Calculated properties

At the PBEsol on HSE06 geometries level, Al on Ti's site next to a vacancy of O in rutile TiO2 in P42/mnm (charge +2, spin 1/2, about C1 symmetry, nucleus: Al with 5 O at 1.77 to 1.92 Å, part of the defect, 1.92 Å from the atom with the most spin) (remark: the isotropic part lacks core polarization) shows a ²⁷Al Fermi contact coupling A$_{iso}$ of -18.6 MHz and a ²⁷Al anisotropic hyperfine constant b (A∥ = a + 2b) of 0.82 MHz.
At the RPBE-D3//r²SCAN+rVV10 level, SF$_{6}$ adsorption on the bare alpha-quartz SiO$_{2}$(0001) slab capped by siloxane bridges (non-dissociative adsorption, θ = 0.70 nm⁻²) (remark: not checked against measurements) shows an adsorption energy (negative if bound) of -0.19 eV.
At the r2SCAN level, an O atom (bonded to 1 In, 1 Ga and 2 Zn; 2.99 Å from the defect) at an O vacancy holding two H (charge 0; as two H on metals; the missing O was bonded to 2 In and 2 Zn; nearest metals Zn at 2.0 Å, In at 2.1 Å, In at 2.2 Å, Zn at 2.5 Å and Zn at 3.4 Å) in amorphous In-Ga-Zn-O (In:Ga:Zn = 2:1:1) (remark: not checked against measurements; a learned potential made the glass; with the core hole its sign may differ) shows an initial-state contribution to the O 1s binding energy shift from the average over O atoms in the defect-free film of -0.05 eV and an initial-state contribution to the O 1s binding energy shift, referenced to the same atom with no defect present of 0.13 eV.
At the HSE06 level, Mn interstitial impurity inside a free-standing trigonal-prismatic (2H) WSe$_{2}$ monolayer (remark: the same atoms are lower as another defect; such sites, shapes and spins missed their lab check) shows a d(Mn–Se) to the nearest neighbour at q = -1 of 2.31 Å and a Bader net charge on manganese in charge state -1 of 0.58 e.
According to r²SCAN on HSE06 geometries, an indium–oxygen divacancy (V$_{In}$–V$_{O}$) in InGaZnO$_{4}$ (indium gallium zinc oxide) in P2/m (Ga and Zn ordered in rows, charge 0, spin 1/2, on the In site with 6 O at a mean 2.19 Å and the O site with 3 In and 1 Zn at a mean 2.12 Å, about Cs symmetry, nucleus: In with 6 O at 2.09 to 2.26 Å, 2.22 Å from the atom with the most spin, mean of 2 alike) has a ¹¹⁵In nuclear quadrupole coupling constant of 141 MHz and a Voronoi spin population of the atom of -0.006 electrons.
At the HSE06//r²SCAN+rVV10 level, a β-Si$_{3}$N$_{4}$(10$\bar{1}$0) slab with 4.5 HF adsorbed per nm² of its initially bare face (periodic surface cell, 1.32 nm² in area) (remark: a rebuilt layer, which a real surface needn't reach) shows a shift of the vacuum level from the unmodified surface, relative to the potential deep in the slab of -0.33 eV.
At the rev-vdW-DF2//r²SCAN+rVV10 level, the reaction Cl(g) → Cl(surface) on initially bare Ru(0001), after adsorbing 11.9 Cl per nm² (0.76 nm² cell) (remark: r2SCAN+rVV10 missed its lab check) shows an average ΔE of reaction over the coverage range from zero to the present coverage of -3.25 eV.
At the scalar-relativistic LDA level, an isolated pair of neutral K and Hf atoms (lowest electronic state found, relative to the separate atoms) (remark: not checked against measurements; lacks spin-orbit coupling, which matters here) shows an interatomic potential at 1.6 Å of 12.63 eV, an interatomic potential at 1.8 Å of 5.624 eV, an interatomic potential at 2 Å of 2.463 eV, an interatomic potential at 2.2 Å of 1.006 eV, an interatomic potential at 2.4 Å of 0.256 eV and an interatomic potential at 2.6 Å of -0.172 eV.
According to PBE0-D3(BJ), gaseous Ru(acac)3 (acac: acetylacetonate) has a r$_{min}$(Ru–O) from the Ru center to the ligand of 1.992 Å, a r$_{max}$(Ru–O) between the central atom and its ligands of 2.015 Å, a net atomic charge of the central Ru (IAO analysis) of 1.28 e and a Bader charge of the central Ru atom of 1.72 e.
According to r²SCAN+rVV10, a parallel-plate capacitor of wurtzite-type Al$_{0.67}$Sc$_{0.33}$N(0001) with both Al(111) plates grounded (8 cation planes thick, ordered alloy with zigzag chains of the rarer cation, fcc Al strained to fit the film, abrupt single-domain model, with 2/3 N added for each outermost cation at its top interface, polarized toward the top interface, planes counted from the interface that the polarization points away from) (remark: not checked against measurements; an electrode reconstructed) has an average Bader charge of the cations in cation plane 7 of 2.23 e and an average Bader charge of the cations in cation plane 8 of 2.21 e.
According to ωB97M-V//ωB97X-D3(BJ), the gas-phase dissociation TaCl4(NEtMe)⁻ → TaCl4⁻ + NEtMe (remark: not checked against measurements; a ground state's spin is unsure) has a dissociation energy D_0 of 3.36 eV.
According to DD-r²SCAN, N replacing O (N$_{O}$) in β-Ga$_{2}$O$_{3}$ (O site with 3 Ga ligands, mean bond length 1.87 Å, net spin moment 1 μB when the charge is +2 and 0 μB when it is +1, metastable geometry at charge +2) (remark: such values missed their lab check) has an E$_{em}$^vert (e⁻ capture, initial q = +2) of 3.30 eV.